{"compound": "Ru₂AlSi", "space_group": "Fm3̄m, No. 225", "system": "+0.5% uniaxial strain along [110]", "method": "r2SCAN", "V/N [Å3/atom]": 12.7}
{"compound": "W₂GeC", "space_group": "P6₃/mmc, No. 194", "system": "on the lattice of Nb2GeC", "method": "PBEsol", "remark": "without LO-TO splitting", "highest Γ-point phonon frequency [cm^-1]": 588}
{"compound": "Be₂SrAs₂", "space_group": "P3̄m1, No. 164", "method": "LDA", "theoretical lowest direct bandgap [eV]": 0.970}
{"compound": "Ag₂HgGeS₂Te₂", "space_group": "C2, No. 5", "method": "LDA", "bulk elastic modulus [GPa]": 51}
{"compound": "Mo2Zn2C", "space_group": "P63/mmc", "method": "r2SCAN", "average DOS within approximately ±0.2 eV of the Fermi level [states/eV per atom]": 0.752}
{"compound": "NbAuAl₂", "space_group": "P4/mmm, No. 123", "system": "+1% biaxial strain in the (100) plane", "method": "rMS-RPBEl", "average DOS within approximately ±0.2 eV of the Fermi level [states/eV per atom]": 0.343, "average v_F [10⁵ m/s]": 4.869, "strain energy [meV per atom]": 2.189, "average in-plane stress (σ_xx + σ_yy)/2 (tensile > 0) [GPa]": 2.230}
{"compound": "RbAcSeTe", "space_group": "R3m, No. 160", "system": "on the lattice of KAcSeTe", "method": "HSE03", "theoretical VBM–CBM gap [eV]": 2.52}
{"compound": "Sr₄MgSe₅", "space_group": "R3̄m, No. 166", "method": "PET-OMAD-S (machine-learned potential)", "bulk elastic modulus [GPa]": 46}
{"compound": "SrMg₂PtCd", "space_group": "I4mm, No. 107", "system": "on the lattice of SrMg2PtIn", "method": "vdW-DF3-opt2", "average DOS within approximately ±0.2 eV of the Fermi level [states/eV per atom]": 0.510}
{"compound": "NiGe₂", "space_group": "I4/mcm, No. 140", "method": "MS1", "average DOS within approximately ±0.2 eV of the Fermi level [states/eV per atom]": 0.450}
{"compound": "TiIr₃", "space_group": "R3̄m, No. 166", "method": "LDA", "average DOS within approximately ±0.4 eV of the Fermi level [states/eV per atom]": 0.685}
{"compound": "Ni2TaPO7", "space_group": "Cm", "method": "r2SCAN", "remark": "not the ground state", "largest single-site spin moment (m_max) [μB]": 1.705}
{"compound": "MgV₂Rh₃", "space_group": "P4/mmm, No. 123", "system": "on the lattice of MgTi2Rh3", "method": "r2SCAN+rVV10", "average DOS within approximately ±0.2 eV of the Fermi level [states/eV per atom]": 0.868, "near-E_F spin polarization [%]": 85.43, "largest single-site spin moment (m_max) [μB]": 1.268}
{"compound": "Y₂Mn₃FeAl₄C₂", "space_group": "Fmmm, No. 69", "method": "LDA", "magnetization M [μB/atom]": 0.16}
{"compound": "In₂GaAlP₄", "space_group": "Pmm2, No. 25", "system": "on the lattice of In2GaAlAs4", "method": "GW (G0W0 from HSE06)", "theoretical lowest direct bandgap [eV]": 1.552}
{"compound": "LiAgIn₂Te₄", "space_group": "I4̄, No. 82", "method": "r2SCAN", "density [g/cc]": 5.264, "mean nearest-neighbour distance [Å]": 2.780, "lattice constant a [Å]": 6.505, "length of lattice vector c [Å]": 12.74, "In-site bond length averaged over the 4 nearest neighbours [Å]": 2.813}